Computed values

compound, system, theory, remark, anharmonic wavenumber (Morse estimate) [cm-1]
α-cristobalite SiO2(101) slab bearing 4.9 single silanols (≡Si-OH) per square nanometer of surface, "band of the O-H stretch of weakly hydrogen-bonded OH bonded to Si (2 modes per cell) at the reacting site after the step O-MoCl4* + SiH4 → O-MoHCl3* + SiH3Cl (earlier: MoCl5 binds at O-H and loses Cl as HCl), cell area 1.6 nm²", r²SCAN+rVV10, such values missed their lab check in r2SCAN+rVV10; noisy force constants; the product may have lower forms; rough for a hydrogen-bonded group, 3539